Q: What does DFT (r2SCAN) give for Co3Rh2Pt2 (C2/m)?
A: The average Bader charge of Co is 0.44 e, the average Bader charge of Rh is -0.05 e and the average Bader charge of Pt is -0.61 e.

Q: What does DFT (r2SCAN) give for La3Cu4Si4 (Immm)?
A: The formation energy from the elements is -0.56 eV atom⁻¹.

Q: What does DFT (r2SCAN) give for lutetium tantalate (I41/a)?
A: The m* of holes parallel to the (001) plane is 2.1 m_0 and the mh* along c is 6.7 m_0.

Task: estimate the DFT (r2SCAN) result for BaSc(AsO4)2 (C2/m).
Answer: opposite-spin valence band edge below the VBM 0.02 eV and CBM offset between the two spin channels 3.33 eV